Simulation summary

According to r2SCAN, Al$_3$LiNa$_6$Ge$_2$O$_{12}$ (No. 7) has a hole polaron level above the VBM of 2.39 eV and an E$_{ST}$ (hole) of 1.01 eV.